DFT results

| Crystal | Symmetry | Case | Method | Remark | Minimum Co–Al distance at maximum stress among atoms that are neighbors in the unstrained crystal [Å] | Longest Co-Al distance at maximum stress among pairs that are neighbours in the undeformed lattice [Å] | Shortest interatomic distance d(Co–Co) at the highest stress for pairs that were neighbours before straining [Å] | max. Co-Co interatomic distance at max. stress (zero-strain neighbor list) [Å] | Shortest interatomic distance d(Al–Al) at the highest stress for pairs that were neighbours before straining [Å] | max. Al-Al interatomic distance at max. stress (zero-strain neighbor list) [Å] |
|---|---|---|---|---|---|---|---|---|---|---|
| CoAl | Pm-3m | under a constant hydrostatic pressure of 8 GPa, in shear on (110) along [001], other stresses relaxed, stress and strain counted from the hydrostatic state | DFT-r2SCAN | run without spin, though a magnetic state lies lower at the highest stress | 2.27 | 2.86 | 2.74 | 2.93 | 2.74 | 2.93 |